Computed values

PET-OMat-S (machine-learned potential) gives K2Ca2IBr5 (space group P1) a formation energy of -2.01 eV atom⁻¹. HSE06 predicts that ZnSn2Cd3O6 (space group #5) has a formation energy of -1.03 eV atom⁻¹. RPA@r2SCAN gives MgAl2O4 spinel (space group Fd-3m) a formation energy of -3.36 eV atom⁻¹. In experiments on it, the formation enthalpy is -552.8 kcal/mol (spinel, 298 K). r2SCAN predicts that Ti4WC5 (space group #87) has a formation energy of -0.90 eV atom⁻¹.